Calculated properties

HfTaCr (Imma)
functional: DFT (r2SCAN)
interband ε2 (0.5 eV): 67
interband ε2 (0.75 eV): 39
interband ε2 (1 eV): 31
interband ε2 (1.25 eV): 34
interband ε2 (1.5 eV): 38
interband ε2 (2 eV): 31

CaRuBN (P4/nmm)
functional: DFT (r2SCAN)
interband ε2 (0.5 eV): 38
interband ε2 (0.75 eV): 28
interband ε2 (1 eV): 15
interband ε2 (1.25 eV): 9.9
interband ε2 (1.5 eV): 8.3
interband ε2 (2 eV): 7.2

Ti<sub>2</sub>VZnN (P4/mmm)
functional: DFT (r2SCAN)
interband ε2 (0.5 eV): 44
interband ε2 (0.75 eV): 27
interband ε2 (1 eV): 26
interband ε2 (1.25 eV): 24
interband ε2 (1.5 eV): 30
interband ε2 (2 eV): 23

Mn<sub>2</sub>ZnC (P6<sub>3</sub>/mmc)
functional: DFT (r2SCAN)
interband ε2 (3 eV): 14
interband ε2 (5 eV): 11

Ta4NbRh (Cmmm)
functional: DFT (r2SCAN)
interband ε2 (3 eV): 19
interband ε2 (5 eV): 12

CaIrInGa (C2/m)
functional: DFT (r2SCAN)
interband ε2 (0.5 eV): 55
interband ε2 (0.75 eV): 32
interband ε2 (1 eV): 27
interband ε2 (1.25 eV): 22
interband ε2 (1.5 eV): 16
interband ε2 (2 eV): 14

Sc<sub>2</sub>Ru<sub>12</sub>P<sub>7</sub> (P-6)
functional: DFT (r2SCAN)
interband ε2 (3 eV): 18
interband ε2 (5 eV): 12

Sn4AsTeSe2 (P2/m)
functional: r2SCAN+rVV10
interband ε2 (0.5 eV): 19
interband ε2 (0.75 eV): 4.4
interband ε2 (1 eV): 3.6
interband ε2 (1.25 eV): 17
interband ε2 (1.5 eV): 46
interband ε2 (2 eV): 50

Ca<sub>2</sub>Cu<sub>5</sub>Ga<sub>4</sub> (Fmmm)
functional: DFT (r2SCAN)
interband ε2 (0.5 eV): 88
interband ε2 (0.75 eV): 67
interband ε2 (1 eV): 43
interband ε2 (1.25 eV): 34
interband ε2 (1.5 eV): 23
interband ε2 (2 eV): 16

Sc<sub>2</sub>NiIn<sub>2</sub>Sn<sub>4</sub> (Cmmm)
functional: DFT (r2SCAN)
interband ε2 (3 eV): 18
interband ε2 (5 eV): 8.3

V2WRh9 (R-3m)
functional: DFT (r2SCAN)
interband ε2 (3 eV): 31
interband ε2 (5 eV): 7.4

Hf<sub>3</sub>CN<sub>2</sub> (Immm)
functional: DFT (r2SCAN)
interband ε2 (3 eV): 2.2
interband ε2 (5 eV): 6.3

Sc<sub>3</sub>AsTe<sub>2</sub> (C2/m)
functional: DFT (r2SCAN)
interband ε2 (3 eV): 7.6
interband ε2 (5 eV): 9.4

Li<sub>3</sub>Ag<sub>4</sub>Zn<sub>2</sub> (P-3m1)
functional: DFT (r2SCAN)
interband ε2 (3 eV): 1.1
interband ε2 (5 eV): 4.1

Sb3Te (R-3m)
functional: r2SCAN+rVV10
interband ε2 (0.5 eV): 87
interband ε2 (0.75 eV): 109
interband ε2 (1 eV): 64
interband ε2 (1.25 eV): 29
interband ε2 (1.5 eV): 21
interband ε2 (2 eV): 9.0

Y<sub>5</sub>SnS<sub>5</sub> (C2/m)
functional: r2SCAN+rVV10
interband ε2 (3 eV): 4.3
interband ε2 (5 eV): 5.9

La3Mg3Ga8 (Immm)
functional: DFT (r2SCAN)
interband ε2 (0.5 eV): 57
interband ε2 (0.75 eV): 45
interband ε2 (1 eV): 42
interband ε2 (1.25 eV): 42
interband ε2 (1.5 eV): 34
interband ε2 (2 eV): 29

FeGa (R-3m)
functional: DFT (r2SCAN)
interband ε2 (0.5 eV): 43
interband ε2 (0.75 eV): 44
interband ε2 (1 eV): 46
interband ε2 (1.25 eV): 46
interband ε2 (1.5 eV): 38
interband ε2 (2 eV): 25

Hf<sub>2</sub>AuIn (P4/mmm)
functional: DFT (r2SCAN)
interband ε2 (0.5 eV): 46
interband ε2 (0.75 eV): 47
interband ε2 (1 eV): 43
interband ε2 (1.25 eV): 31
interband ε2 (1.5 eV): 21
interband ε2 (2 eV): 12

La<sub>3</sub>Sb<sub>2</sub>S (Immm)
functional: r2SCAN+rVV10
interband ε2 (3 eV): 9.7
interband ε2 (5 eV): 7.3

MoCr2MnAl2 (P4mm)
functional: DFT (r2SCAN)
interband ε2 (3 eV): 19
interband ε2 (5 eV): 9.5

Ag3Al4 (I4mm)
functional: DFT (r2SCAN)
interband ε2 (3 eV): 11
interband ε2 (5 eV): 2.2

KRu<sub>2</sub>P<sub>2</sub> (I4/mmm)
functional: DFT (r2SCAN)
interband ε2 (3 eV): 12
interband ε2 (5 eV): 6.6

LaSnTe (I4/mmm)
functional: r2SCAN+rVV10
interband ε2 (3 eV): 11
interband ε2 (5 eV): 8.1

Sc<sub>8</sub>C<sub>2</sub>N<sub>3</sub> (C2/m)
functional: DFT (r2SCAN)
interband ε2 (3 eV): 6.6
interband ε2 (5 eV): 7.7

Zr<sub>2</sub>Ti<sub>3</sub>Al (P-62c)
functional: DFT (r2SCAN)
interband ε2 (3 eV): 18
interband ε2 (5 eV): 7.7

Pt<sub>4</sub>GeSi<sub>3</sub> (Pm)
functional: DFT (r2SCAN)
interband ε2 (0.5 eV): 40
interband ε2 (0.75 eV): 17
interband ε2 (1 eV): 15
interband ε2 (1.25 eV): 13
interband ε2 (1.5 eV): 11
interband ε2 (2 eV): 14

Sr<sub>2</sub>PdAg<sub>3</sub>In<sub>4</sub> (P-4m2)
functional: DFT (r2SCAN)
interband ε2 (0.5 eV): 71
interband ε2 (0.75 eV): 48
interband ε2 (1 eV): 33
interband ε2 (1.25 eV): 28
interband ε2 (1.5 eV): 22
interband ε2 (2 eV): 9.3

CaAg<sub>4</sub>ZnIn<sub>2</sub> (R-3m)
functional: DFT (r2SCAN)
interband ε2 (3 eV): 7.5
interband ε2 (5 eV): 3.1

Ca<sub>2</sub>Ag<sub>2</sub>Sn (C2/c)
functional: DFT (r2SCAN)
interband ε2 (0.5 eV): 30
interband ε2 (0.75 eV): 39
interband ε2 (1 eV): 46
interband ε2 (1.25 eV): 41
interband ε2 (1.5 eV): 29
interband ε2 (2 eV): 19

LaNi3Cu2 (P6/mmm)
functional: DFT (r2SCAN)
interband ε2 (0.5 eV): 32
interband ε2 (0.75 eV): 54
interband ε2 (1 eV): 47
interband ε2 (1.25 eV): 37
interband ε2 (1.5 eV): 33
interband ε2 (2 eV): 20

Mg<sub>2</sub>RuIrP<sub>2</sub> (Ibam)
functional: DFT (r2SCAN)
interband ε2 (0.5 eV): 39
interband ε2 (0.75 eV): 15
interband ε2 (1 eV): 13
interband ε2 (1.25 eV): 18
interband ε2 (1.5 eV): 18
interband ε2 (2 eV): 8.9